Simulation summary

Task: estimate the HSE06 result for a N–N defect pair (N_O–N_O) in hafnium silicate [No. 141] (charge +1, spin 1/2, about C1 symmetry, nucleus: O with 1 Si at 1.62 Å and 2 Hf at 2.07 to 2.40 Å, 2.62 Å from the atom with the most spin) (remark: a lower, rearranged state exists).
Answer: smallest-magnitude principal value of the ¹⁷O hyperfine tensor 6.16 MHz, ¹⁷O A-tensor eigenvalue of intermediate magnitude 6.28 MHz, largest-magnitude principal value of the ¹⁷O hyperfine tensor -8.96 MHz and core-polarization contribution to the ¹⁷O isotropic hyperfine coupling constant 3.83 MHz

Q: What does HSE06 give for a Cl–Al defect pair (Cl_O–Al_Zr) in baddeleyite (zirconium dioxide) (charge +1, spin 1/2, on the O site with 3 Zr at a mean 2.09 Å, about C1 symmetry, nucleus: O with 4 Zr at 2.14 to 2.41 Å, 2.51 Å from the atom with the most spin) (remark: this charge is never the stable one)?
A: The smallest-magnitude principal value of the ¹⁷O hyperfine tensor is -1.78 MHz, the ¹⁷O A-tensor eigenvalue of intermediate magnitude is -1.84 MHz, the largest-magnitude principal value of the ¹⁷O hyperfine tensor is -16.5 MHz and the core-polarization contribution to the ¹⁷O isotropic hyperfine coupling constant is 3.77 MHz.

Task: estimate the HSE06 result for a Tc substitutional on Hf in monoclinic hafnia [No. 14] (charge 0, spin 3/2, about C1 symmetry, nucleus: O with 1 Tc at 1.93 Å and 2 Hf at 2.06 to 2.16 Å, 1.93 Å from the atom with the most spin).
Answer: smallest-magnitude principal value of the ¹⁷O hyperfine tensor -4.02 MHz, ¹⁷O A-tensor eigenvalue of intermediate magnitude 5.91 MHz, largest-magnitude principal value of the ¹⁷O hyperfine tensor -6.10 MHz and core-polarization contribution to the ¹⁷O isotropic hyperfine coupling constant 3.85 MHz

Q: What does HSE06 give for an Y–C defect pair (Y_Al–C_O) in alpha-aluminum oxide (charge 0, spin 1, about C1 symmetry, nucleus: O with 4 Al at 1.85 to 1.99 Å, 2.63 Å from the atom with the most spin)?
A: The smallest-magnitude principal value of the ¹⁷O hyperfine tensor is -6.67 MHz, the ¹⁷O A-tensor eigenvalue of intermediate magnitude is -6.88 MHz, the largest-magnitude principal value of the ¹⁷O hyperfine tensor is -19.3 MHz and the core-polarization contribution to the ¹⁷O isotropic hyperfine coupling constant is 3.13 MHz.

Task: estimate the HSE06 result for a F–Al defect pair (F_O–Al_Hf) in ordered Hf0.5Zr0.5O2 [No. 7] (polar orthorhombic phase, Hf and Zr in alternate (001) planes, charge -1, spin 1/2, on the O site with 2 Hf and 1 Zr at a mean 2.11 Å, about C1 symmetry, nucleus: O with 2 Hf at 2.03 to 2.16 Å and 1 Zr at 2.12 Å, 3.51 Å from the atom with the most spin).
Answer: smallest-magnitude principal value of the ¹⁷O hyperfine tensor -17.9 MHz, ¹⁷O A-tensor eigenvalue of intermediate magnitude -18.0 MHz, largest-magnitude principal value of the ¹⁷O hyperfine tensor -28.1 MHz and core-polarization contribution to the ¹⁷O isotropic hyperfine coupling constant 2.29 MHz

Task: estimate the HSE06 result for a Sn–Ge defect pair (Sn_Si–Ge_Si) in α-quartz silica (charge -1, spin 1/2, about C1 symmetry, nucleus: O with 1 Si at 1.58 Å and 1 Sn at 1.98 Å, 1.98 Å from the atom with the most spin) (remark: a lower, rearranged state exists).
Answer: smallest-magnitude principal value of the ¹⁷O hyperfine tensor -37.8 MHz, ¹⁷O A-tensor eigenvalue of intermediate magnitude -38.0 MHz, largest-magnitude principal value of the ¹⁷O hyperfine tensor -47.0 MHz and core-polarization contribution to the ¹⁷O isotropic hyperfine coupling constant 1.30 MHz

Q: What does HSE06 give for an Ir substitutional on In in bixbyite indium(III) oxide (charge +3, spin 3/2, on the In site with 6 O at a mean 2.18 Å, about S6 symmetry, nucleus: O with 1 Ir at 1.93 Å and 3 In at 2.27 to 2.38 Å, 1.93 Å from the atom with the most spin, mean of 6 alike)?
A: The smallest-magnitude principal value of the ¹⁷O hyperfine tensor is 5.69 MHz, the ¹⁷O A-tensor eigenvalue of intermediate magnitude is -6.29 MHz, the largest-magnitude principal value of the ¹⁷O hyperfine tensor is -12.2 MHz and the core-polarization contribution to the ¹⁷O isotropic hyperfine coupling constant is 7.09 MHz.

Task: estimate the HSE06 result for a Ni substitutional on La in A-type lanthana (charge -2, spin 1/2, about C1 symmetry, nucleus: O with 1 Ni at 2.10 Å and 5 La at 2.58 to 2.84 Å, 2.1 Å from the atom with the most spin).
Answer: smallest-magnitude principal value of the ¹⁷O hyperfine tensor -21.7 MHz, ¹⁷O A-tensor eigenvalue of intermediate magnitude -21.8 MHz, largest-magnitude principal value of the ¹⁷O hyperfine tensor -44.6 MHz and core-polarization contribution to the ¹⁷O isotropic hyperfine coupling constant 5.68 MHz

Q: What does HSE06 give for Ru on Ti's site in tetragonal SrTiO3 [I4/mcm] (charge +2, spin 1, about C1 symmetry, nucleus: O with 1 Ru at 1.91 Å, 1 Ti at 2.09 Å and 3 Sr at 2.75 to 2.79 Å, 1.91 Å from the atom with the most spin) (remark: some of the distortion may be the host's own)?
A: The smallest-magnitude principal value of the ¹⁷O hyperfine tensor is 9.40 MHz, the ¹⁷O A-tensor eigenvalue of intermediate magnitude is -12.9 MHz, the largest-magnitude principal value of the ¹⁷O hyperfine tensor is -14.3 MHz and the core-polarization contribution to the ¹⁷O isotropic hyperfine coupling constant is 11.7 MHz.

Task: estimate the HSE06 result for a Zn substitutional on Y in cubic yttria (charge +1, spin 1, on the Y site with 6 O at a mean 2.28 Å, about C2 symmetry, nucleus: O with 3 Y at 2.26 to 2.36 Å, with the most spin, mean of 2 alike) (remark: a lower, rearranged state exists).
Answer: smallest-magnitude principal value of the ¹⁷O hyperfine tensor 39.9 MHz, ¹⁷O A-tensor eigenvalue of intermediate magnitude 40.6 MHz, largest-magnitude principal value of the ¹⁷O hyperfine tensor -143 MHz and core-polarization contribution to the ¹⁷O isotropic hyperfine coupling constant 52.0 MHz

Task: estimate the HSE06 result for a N–B defect pair (N_O–B_Mg) in periclase (magnesium oxide) (charge +1, spin 1/2, about Cs symmetry, nucleus: O with 6 Mg at 2.00 to 2.14 Å, 3.18 Å from the atom with the most spin, mean of 2 alike) (remark: this charge is never the stable one).
Answer: smallest-magnitude principal value of the ¹⁷O hyperfine tensor 1.04 MHz, ¹⁷O A-tensor eigenvalue of intermediate magnitude 1.06 MHz, largest-magnitude principal value of the ¹⁷O hyperfine tensor -1.49 MHz and core-polarization contribution to the ¹⁷O isotropic hyperfine coupling constant 0.47 MHz

Q: What does HSE06 give for a Co substitutional on Ti in anatase titanium dioxide (charge 0, spin 1/2, about C2v symmetry, nucleus: O with 3 Ti at 1.93 to 1.98 Å, 3.83 Å from the atom with the most spin, mean of 4 alike) (remark: a lower, rearranged state exists)?
A: The smallest-magnitude principal value of the ¹⁷O hyperfine tensor is -0.06 MHz, the ¹⁷O A-tensor eigenvalue of intermediate magnitude is -0.16 MHz, the largest-magnitude principal value of the ¹⁷O hyperfine tensor is -2.58 MHz and the core-polarization contribution to the ¹⁷O isotropic hyperfine coupling constant is 0.58 MHz.

Q: What does HSE06 give for As on Ge's site next to a vacancy of O in rutile GeO2 [P42/mnm] (charge 0, spin 1/2, about Cs symmetry, nucleus: O with 2 Ge at 1.82 to 1.86 Å and 1 As at 1.99 Å, 4.59 Å from the atom with the most spin) (remark: this charge is never the stable one)?
A: The smallest-magnitude principal value of the ¹⁷O hyperfine tensor is -29.8 MHz, the ¹⁷O A-tensor eigenvalue of intermediate magnitude is -30.0 MHz, the largest-magnitude principal value of the ¹⁷O hyperfine tensor is -50.1 MHz and the core-polarization contribution to the ¹⁷O isotropic hyperfine coupling constant is 5.07 MHz.

Q: What does HSE06 give for a Re substitutional on Sn in rutile tin dioxide [No. 136] (charge +2, spin 1/2, about D2h symmetry, nucleus: O with 1 Re at 1.90 Å and 2 Sn at 2.21 Å, 1.9 Å from the atom with the most spin, mean of 2 alike)?
A: The smallest-magnitude principal value of the ¹⁷O hyperfine tensor is 0.89 MHz, the ¹⁷O A-tensor eigenvalue of intermediate magnitude is -1.37 MHz, the largest-magnitude principal value of the ¹⁷O hyperfine tensor is 5.86 MHz and the core-polarization contribution to the ¹⁷O isotropic hyperfine coupling constant is -3.03 MHz.

Q: What does HSE06 give for a vacancy–Ag defect pair (V_Zn–Ag_Zn) in zincite (zinc oxide) (charge -2, spin 1/2, about Cs symmetry, nucleus: O with 3 Zn at 1.93 to 1.94 Å and 1 Ag at 2.39 Å, 2.39 Å from the atom with the most spin, mean of 2 alike)?
A: The smallest-magnitude principal value of the ¹⁷O hyperfine tensor is -17.4 MHz, the ¹⁷O A-tensor eigenvalue of intermediate magnitude is -17.5 MHz, the largest-magnitude principal value of the ¹⁷O hyperfine tensor is -52.8 MHz and the core-polarization contribution to the ¹⁷O isotropic hyperfine coupling constant is 9.77 MHz.

Task: estimate the HSE06 result for a Tc substitutional on Ga in monoclinic gallium(III) oxide (charge +3, spin 1/2, on the Ga site with 4 O at a mean 1.84 Å, about Cs symmetry, nucleus: O with 1 Tc at 1.76 Å and 2 Ga at 1.97 to 2.23 Å, 1.76 Å from the atom with the most spin, mean of 2 alike).
Answer: smallest-magnitude principal value of the ¹⁷O hyperfine tensor 11.2 MHz, ¹⁷O A-tensor eigenvalue of intermediate magnitude 15.0 MHz, largest-magnitude principal value of the ¹⁷O hyperfine tensor -32.0 MHz and core-polarization contribution to the ¹⁷O isotropic hyperfine coupling constant 7.98 MHz